Computed values

Pd4Ga3Si [R3] by PBEsol => Allen–Dynes logarithmic average frequency 14.6 meV, λ × mean-squared phonon energy 74 meV²
Th3Be2Si3H [P-62m] by PBEsol => Allen–Dynes logarithmic average frequency 22.6 meV, λ × mean-squared phonon energy 310 meV²
hexagonal Sc3TcAl3Ge2 [P-62m, no. 189] by PBEsol => Allen–Dynes logarithmic average frequency 18.9 meV, λ × mean-squared phonon energy 179 meV²
hexagonal CaCuSi [P6_3/mmc, no. 194] by PBEsol => Allen–Dynes logarithmic average frequency 17.0 meV, defect-free London length λL 45 nm, intrinsic coherence length ξ0 581 nm, superconducting gap variation over the Fermi surface 79 %, λ × mean-squared phonon energy 193 meV²
YPt5P [P4/mmm] by PBEsol => Allen–Dynes logarithmic average frequency 14.7 meV, λ × mean-squared phonon energy 84 meV²
hexagonal SrAu5 [P6/mmm, no. 191] by PBEsol => Allen–Dynes logarithmic average frequency 6.9 meV, λ × mean-squared phonon energy 24 meV²
Sc3Al3Ge2Si [P-62m] by PBEsol => Allen–Dynes logarithmic average frequency 21.2 meV, defect-free London length λL 102 nm, intrinsic coherence length ξ0 1751 nm, λ × mean-squared phonon energy 242 meV²
tetragonal LiGa2Al [P4/mmm, no. 123] by PBEsol => Allen–Dynes logarithmic average frequency 16.3 meV, defect-free London length λL 25 nm, intrinsic coherence length ξ0 728 nm, superconducting gap variation over the Fermi surface 24 %, λ × mean-squared phonon energy 230 meV², thermodynamic critical magnetic field at 0 K 14 mT
orthorhombic CaLaRh2P2 [Imm2, no. 44] by PBEsol => Allen–Dynes logarithmic average frequency 10.8 meV, defect-free London length λL 89 nm, intrinsic coherence length ξ0 32 nm, superconducting gap variation over the Fermi surface 24 %, λ × mean-squared phonon energy 253 meV²
cubic Na2CdPb [F-43m, no. 216] by PBEsol => Allen–Dynes logarithmic average frequency 7.1 meV, λ × mean-squared phonon energy 19 meV²
cubic LuPb3 [Pm-3m, no. 221] by PBEsol => Allen–Dynes logarithmic average frequency 5.4 meV, defect-free London length λL 41 nm, intrinsic coherence length ξ0 143 nm, superconducting gap variation over the Fermi surface 34 %, λ × mean-squared phonon energy 46 meV²
cubic ThSb [Fm-3m, no. 225] by PBEsol => Allen–Dynes logarithmic average frequency 9.6 meV, λ × mean-squared phonon energy 39 meV²
CaRhH3 [Pm-3m] by r²SCAN => Allen–Dynes logarithmic average frequency 74.1 meV, λ⟨ω²⟩ (r2SCAN) 1984 meV²
hexagonal LiMg2Zr [P-6m2, no. 187] by PBEsol => Allen–Dynes logarithmic average frequency 13.6 meV, defect-free London length λL 54 nm, intrinsic coherence length ξ0 210 nm, superconducting gap variation over the Fermi surface 154 %, λ × mean-squared phonon energy 168 meV²
cubic LuRhH3 [Pm-3m, no. 221] by PBEsol => Allen–Dynes logarithmic average frequency 19.7 meV, defect-free London length λL 44 nm, intrinsic coherence length ξ0 103 nm, superconducting gap variation over the Fermi surface 17 %, λ × mean-squared phonon energy 1477 meV²
rocksalt ScC by PBEsol => Allen–Dynes logarithmic average frequency 40.4 meV, defect-free London length λL 35 nm, intrinsic coherence length ξ0 77 nm, superconducting gap variation over the Fermi surface 64 %, λ × mean-squared phonon energy 1175 meV²